Simulation summary

formula, symmetry, system, method, γ_surf [J m⁻²]
Pd3Se, I-4, "(110) surface, 14.3 Å film", DFT (PBEsol), 1.34